At the HSE06 on r²SCAN geometries level, a Ga atom (neighbours O at 1.81, 1.84 and 1.94 Å; H at 1.58 Å; nearest metal Ga at 2.85 Å; 1.58 Å from the defect) at an O vacancy holding one H (charge -1; as H on metal; the missing O was bonded to 2 Ga and 1 Zn; nearest metals Zn at 1.8 Å, Ga at 1.9 Å, Ga at 2.1 Å, Zn at 2.7 Å and Ga at 3.4 Å) in Ga-Zn-O in the amorphous phase (Ga:Zn at. ratio 1:2) (remark: such values missed their lab check; a learned potential made the glass; metals trap two of the electrons, and in HSE06 such forms are almost never as stable as charge +1) shows a ⁷¹Ga quadrupolar coupling constant C_Q of 27.8 MHz and a ηQ of 0.49.

At the HSE06 ΔSCF on r²SCAN+rVV10 geometries level, a surface Si atom (bonded to Cl and 3 Si, and to C of the adsorbate; 1.8 Å below the adsorbate-free surface's top heavy atom) beside intact adsorbed CH2 on Si(100)-(2×1) with two Cl atoms per dimer, one at each end (coverage 0.85 per nm²) (remark: at best metastable, as a reacted form is lower) shows a Si 2p3/2 core ionization energy (relative to the vacuum level of the surface with no adsorbate, calibrated using one experimental peak) of 105.78 eV and a Si 2p3/2 BE shift from the substrate signal of 0.71 eV.

According to HSE06, the O-site F dopant in amorphous InGaZnO (In/Ga/Zn = 2/1/1) (at an O site originally bonded to Zn at 1.94 Å, In at 2.12 Å, In at 2.14 Å, In at 2.19 Å) (remark: a learned potential made the glass; not checked against measurements; one site in one model) has a Fermi level, counted upwards from the conduction band minimum, at which the ion takes two electrons and parts into a neutral O vacancy and a distant ion (charge +1) of 0.65 eV.

At the r2SCAN level, an O atom (of a hydroxyl; neighbours Ga at 1.87 Å (which has 4 O), Ga at 1.96 Å (6 O); H at 0.976 Å; 0.98 Å from the defect) at interstitial H (charge +1; as a hydroxyl; nearest metals Ga at 2.4 Å, Ga at 2.5 Å, In at 3.0 Å, Ga at 3.2 Å and Ga at 3.3 Å) in In-Ga-O in the amorphous phase (In:Ga at. ratio 1:2) (remark: not checked against measurements; a learned potential made the glass; includes a lasting rearrangement of the glass; without the cell's charged background, about 0.2 eV higher per unit of positive charge; with the core hole its sign may differ) shows an O 1s BE shift (initial state only) vs. mean O BE of the defect-free film of 0.86 eV and an O 1s binding energy shift in the initial-state approximation, relative to the same atom without the defect of 0.95 eV.

At the r²SCAN+rVV10 level, 2L MoSSe (SMoSe–SeMoS, AbA BcB stacking) (under a vertical pressure of 2 GPa, sites lettered from the bottom, anions in capitals) (remark: not checked against measurements) shows an electron transfer from the bottom layer to the top layer of 1.86 ×10¹² cm⁻².

According to r²SCAN+rVV10 on rev-vdW-DF2 geometries, an ordered monolayer of the amine C12H27N (R-NH2 → RNH2*, R = dodecyl) on clean Ir(111) (4.49 molecules per nm², 2 per cell) (remark: not checked against measurements) has a bare-surface work function Φ0 of 5.64 eV.

According to RPBE//r²SCAN+rVV10, the reaction SiH3(NiPr2) → SiH3* + NiPr2* (dissociative adsorption) on clean anatase TiO2(101) (1.16 nm² cell) (remark: not checked against measurements) has a ΔE_ads of the pre-reaction complex (negative when bound) of 0.38 eV, a product energy relative to the isolated reactants of 0.93 eV and a reaction energy referenced to the separated reactants, for the most favorable site found of 0.82 eV.

According to PW6B95-D3(BJ)//ωB97X-D3(BJ), the reactant-side complex (gas-phase ligand exchange, RuH2Cl2 + SiH4 → RuH3Cl + SiH3Cl) (triplet) (remark: not checked against measurements) has an enthalpy relative to the separated reactants at 298 K of -24.8 kJ mol⁻¹.